Calculated properties

WC run on hexagonal close-packed Rb finished: density of electronic states g(E) within roughly 0.2 eV on either side of the Fermi level = 0.907 states/eV per atom
TPSS run on CaSi2 (I41/amd) finished: density of electronic states g(E) within roughly 0.2 eV on either side of the Fermi level = 0.264 states/eV per atom
DFT-PBEsol run on Co3Ge2 (P-6m2) finished: density of electronic states g(E) within roughly 0.2 eV on either side of the Fermi level = 0.935 states/eV per atom, degree of spin polarisation around E_F = -30.75 %, G_Hill = 74.15 GPa, polycrystalline Young's modulus (Hill) = 196.8 GPa, single-crystal elastic constant C11 = 295.1 GPa, single-crystal elastic constant C12 = 169.4 GPa
DFT-PBEsol run on Fe2AsBr (R-3m), on the lattice of Fe2PBr (remark: doubtful) finished: density of electronic states g(E) within roughly 0.2 eV on either side of the Fermi level = 0.749 states/eV per atom, degree of spin polarisation around E_F = -50.89 %
LAK run on In4N3As (Amm2), -1% biaxial strain in the (010) plane finished: density of electronic states g(E) within roughly 0.2 eV on either side of the Fermi level = 0.111 states/eV per atom
rSCAN run on Nb2Se2STe, sheet finished: density of electronic states g(E) within roughly 0.2 eV on either side of the Fermi level = 0.739 states/eV per atom
vdW-DF-cx run on hexagonal close-packed Mg finished: density of electronic states g(E) within roughly 0.2 eV on either side of the Fermi level = 0.367 states/eV per atom
WC run on 3R-LiTiS2 (R-3m) finished: density of electronic states g(E) within roughly 0.2 eV on either side of the Fermi level = 0.592 states/eV per atom, average electron speed at the Fermi level = 3.210 10⁵ m/s
DFT-PBE run on Pd3Ag (I4/mmm) finished: density of electronic states g(E) within roughly 0.2 eV on either side of the Fermi level = 1.271 states/eV per atom, average electron speed at the Fermi level = 2.502 10⁵ m/s
PBE+SOC run on Heusler LuCu2In (Fm-3m) finished: density of electronic states g(E) within roughly 0.2 eV on either side of the Fermi level = 0.332 states/eV per atom, average electron speed at the Fermi level = 7.098 10⁵ m/s
DFT-PBEsol run on LiNiP (P4/nmm), on the lattice of LiBeP finished: density of electronic states g(E) within roughly 0.2 eV on either side of the Fermi level = 0.706 states/eV per atom
revPBE run on Hg3SeTe2 (P-3m1) (remark: doubtful) finished: density of electronic states g(E) within roughly 0.2 eV on either side of the Fermi level = 0.504 states/eV per atom
vdW-DF-C09 run on In4C2Sn (R3m), +3% biaxial strain in the (0001) plane finished: density of electronic states g(E) within roughly 0.2 eV on either side of the Fermi level = 0.333 states/eV per atom
LDA (VWN) run on TaNbMo4 (F-43m) finished: density of electronic states g(E) within roughly 0.2 eV on either side of the Fermi level = 1.176 states/eV per atom
rev-vdW-DF2 run on Mn2Sb2O5 (P-3m1), at 1.5 GPa (remark: doubtful: the average over energy may be far from the value at the Fermi level itself, and can even change the other way) finished: density of electronic states g(E) within roughly 0.2 eV on either side of the Fermi level = 0.126 states/eV per atom, degree of spin polarisation around E_F = 63.53 %
DFT (LDA) run on InGaPSb (P3m1), on the lattice of InGaAsSb finished: density of electronic states g(E) within roughly 0.2 eV on either side of the Fermi level = 0.150 states/eV per atom, average electron speed at the Fermi level = 3.395 10⁵ m/s